{"compound": "hexagonal Hf3MgB8", "space_group": "P6/mmm, No. 191", "system": "spin-orbit: if heavy", "method": "the Boltzmann equation for a metal (on r²SCAN's electron-phonon coupling, with PBEsol's spin-orbit correction)", "intrinsic (phonon-limited) resistivity ρ at 300 K [μΩ-cm]": 7.60, "minimum over directions of the phonon-limited resistivity ρ at 300 K (r2SCAN, with SOC correction if any) [μΩ-cm]": 7.57, "ratio of worst-direction to best-direction resistivity in r2SCAN, after any SOC correction": 1.01, "electron MFP at 300 K (r²SCAN, incl. SOC correction if any) [nm]": 36.2, "electron transport relaxation time τtr at 300 K (Drude model, r2SCAN, incl. any SOC correction) [fs]": 40.0, "r2SCAN resistivity of a square wire of width 8 nm at 300 K, including any spin-orbit correction [μΩ-cm]": 32.8}
{"compound": "tetragonal InKTe2", "space_group": "I4/mcm, No. 140", "method": "r²SCAN+rVV10", "modulus of elasticity in shear [GPa]": 14, "Young's modulus E [GPa]": 34}
{"compound": "NaCl-type potassium hydride", "method": "HSE06", "calculated bandgap [eV]": 4.50}
{"compound": "tetragonal ZnHgS2", "space_group": "I-42d, No. 122", "method": "r²SCANh", "static relative permittivity": 13.6}